intermetallic Sr₂Pt₃Ga₄Sn [P4̄m2] was studied in r²SCAN, where its L* equals 84, its CIE 1976 a* coordinate equals -5, its b* coordinate in CIELAB colour space equals 11 and its CIELAB chroma equals 12. intermetallic Y₂MgPd₃Al₄ [P4̄m2] was studied in r²SCAN, where its L* equals 80, its CIE 1976 a* coordinate equals 6, its b* coordinate in CIELAB colour space equals 18 and its CIELAB chroma equals 19. intermetallic SrMgZnAl₂ [Imm2] was studied in r²SCAN, where its L* equals 82, its CIE 1976 a* coordinate equals -1, its b* coordinate in CIELAB colour space equals 6 and its CIELAB chroma equals 6. Within r²SCAN, Nb₃CTe₃ [P2₁/m] is found to have a L* of 73, a CIE 1976 a* coordinate of 0.00, a b* coordinate in CIELAB colour space of 4 and a CIELAB chroma of 4. Within r²SCAN, intermetallic FeNiCu [Imm2] is found to have a L* of 82, a CIE 1976 a* coordinate of -1, a b* coordinate in CIELAB colour space of 0.00 and a CIELAB chroma of 1. intermetallic ZnIn₉Bi₂ [P4/mmm] was studied in r²SCAN, where its L* equals 94, its CIE 1976 a* coordinate equals 0.00, its b* coordinate in CIELAB colour space equals 0.00 and its CIELAB chroma equals 0.00. Within r²SCAN, intermetallic TaNb₄Mo₅ [P4/mmm] is found to have a L* of 78, a CIE 1976 a* coordinate of 3, a b* coordinate in CIELAB colour space of -2 and a CIELAB chroma of 4. intermetallic SrLa₂Mg [P4mm] was studied in r²SCAN, where its L* equals 84, its CIE 1976 a* coordinate equals 0.00, its b* coordinate in CIELAB colour space equals 2 and its CIELAB chroma equals 2. Within r²SCAN+rVV10, AuIn₂Te (gold indium telluride) [R3̄m] is found to have a L* of 84, a CIE 1976 a* coordinate of 2, a b* coordinate in CIELAB colour space of 0.00 and a CIELAB chroma of 2. Within r²SCAN, La₂MgIr₃Sb₄ (lanthanum magnesium iridium antimonide) [P4̄m2] is found to have a L* of 70, a CIE 1976 a* coordinate of 1, a b* coordinate in CIELAB colour space of -2 and a CIELAB chroma of 2. Within r²SCAN, Ru₆Al₅Si (ruthenium aluminum silicide) [Cmmm] is found to have a L* of 58, a CIE 1976 a* coordinate of 17, a b* coordinate in CIELAB colour space of -14 and a CIELAB chroma of 22. Within r²SCAN, LiPt2 [Fd-3m] is found to have a L* of 89, a CIE 1976 a* coordinate of -1, a b* coordinate in CIELAB colour space of 6 and a CIELAB chroma of 6. Hf4AlSi [I422] was studied in r²SCAN, where its L* equals 73, its CIE 1976 a* coordinate equals 2, its b* coordinate in CIELAB colour space equals -2 and its CIELAB chroma equals 3. CaPtP (calcium platinum phosphide) [I4₁md] was studied in r²SCAN, where its L* equals 72, its CIE 1976 a* coordinate equals 3, its b* coordinate in CIELAB colour space equals 7 and its CIELAB chroma equals 8. Within r²SCAN, ScPtGe (scandium platinum germanide) [P6̄2m] is found to have a L* of 75, a CIE 1976 a* coordinate of 0.00, a b* coordinate in CIELAB colour space of -4 and a CIELAB chroma of 4. Within r²SCAN, A15 Mo₃Ir is found to have a L* of 86, a CIE 1976 a* coordinate of 0.00, a b* coordinate in CIELAB colour space of 2 and a CIELAB chroma of 2.